crystal & symmetry & system & functional & remark & density of states within about 0.4 eV of the Fermi energy [states/eV per atom] \\
\hline
trigonal ordered TaWSe₂.₅Te₁.₅ & P3m1, #156 & arsenic at the selenium position (site 2 of 5), 1-in-15 replacement & optB88-vdW & doubtful & 0.449 \\
triclinic Rb & P1, #1 & - & r2SCAN & - & 0.845 \\
tetragonal Ni₁₁Ge₂Te₄ & P4mm, #99 & - & PBE+D3(BJ) & - & 0.652 \\
Nb2GaC MAX phase & P63/mmc & Al substituting for Ga, 12.5% Al & PBEsol & - & 0.402 \\